Simulation summary

compound	space group	case	theory	remark	result
SnGe9	Imm2	-	GFN1-xTB (tight binding)	without LO-TO splitting	ω_max(Γ) 239 1/cm
Mg2GeSnN4	Pc	+2% biaxial strain in the (001) plane, other dimensions held	HSE06@PBE	-	calculated Eg^dir 2.525 eV
La2GeSiO7	Cm	-	DFT (PBE)	-	calculated energy gap 4.3 eV
Li2Mn3AsO8	C2/m	-	DFT (r2SCAN)	-	maximum site-projected spin moment 3.740 Bohr magnetons
TaNbP2	Imm2	Imm2 ordering, 50% unlike pairs	DFT (r2SCAN)	-	ΔE relative to the Imm2 ordered structure (17% unlike pairs) -1.120 meV atom⁻¹
Li2AgNbO4	P-6m2	P = 8 GPa	PET-MAD-S 1.6 (machine-learned potential)	-	V/N 12 Å3/atom
Ga2Al2N3Sb	P3m1	-	PET-OMat-S (machine-learned potential)	-	frequency of the lowest Γ-point optical mode (negative values denote imaginary frequencies) 42.60 1/cm
MgZnSn2O6	Cm	-	DFT (PBE)	-	volumetric mass density 4.886 g/cm^3; avg. NN distance rNN 2.007 Å; unit cell dimension a 11.47 Å; b-axis length 3.264 Å; length of lattice vector c 8.605 Å; lattice angle β of the conventional cell 116.8 degrees
GaAlBN3	P3m1	-	MACE-MPA-0 (machine-learned potential)	-	V/N 9 Å3/atom
PbAl2HfO6	P4/mmm	-	DFT (PBEsol)	-	electron effective mass m* 0.48 mₑ
Ag2TaSbO6	R-3	+5.4% shear, axes [1-100] and [0001]	DFT (PBEsol)	doubtful	electron effective mass m* 0.29 mₑ
Sn3Si3C4Ge2	Cm	biaxially strained by +1% in the (001) plane	DFT (PBE)	-	density of states N(E) averaged over approximately EF ± 0.4 eV 0.120 states/eV per atom
GaIn2N2As	P3m1	-	DFT (PBE)	-	V/N 19 Å3/atom
In2PSb	P3m1	P3m1 ordering, 12% unlike pairs	DFT (r2SCAN)	-	E_form -0.2 eV per atom
FeNi2Sn3	Cmmm	-	DFT (PBEsol)	-	V/N 17 Å3/atom
HfZrS4	P4/nbm	-	HSE06@PBE	-	calculated Eg^dir 1.840 eV
W3MoSi8	Cmmm	(100) biaxial strain, ε∥ = +1%, ε⊥ = 0	DFT (PBE)	-	energy relative to the unstrained structure 4.685 meV atom⁻¹; avg. in-plane stress (+ = tension) 5.475 GPa
CrCuSeTe	P3m1	-	DFT (r2SCAN)	-	magnetic moment per atom 0.8 μB per atom
HfTaGe2	P4/mmm	-	DFT (LDA)	-	V/N 18 Å3/atom
Hg3SeTe2	P3m1	-	DFT (LDA)	-	frequency of the lowest Γ-point optical mode (negative values denote imaginary frequencies) 19.26 1/cm
Al2Cu	P-3m1	biaxially strained by +1% in the (0001) plane	DFT (PBEsol)	without LO-TO splitting	ω_max(Γ) 342 1/cm
PdPt2Ni9	P4/mmm	-	EAM (force field)	-	frequency of the lowest Γ-point optical mode (negative values denote imaginary frequencies) 76.99 1/cm
Sc3BSn	Pm-3m	-	PET-MAD-S 1.6 (machine-learned potential)	without LO-TO splitting	ω_max(Γ) 498 1/cm
Tl2ClI	-	sheet, +6% biaxial strain in its plane	HSE06@PBE	-	calculated energy gap 3.3 eV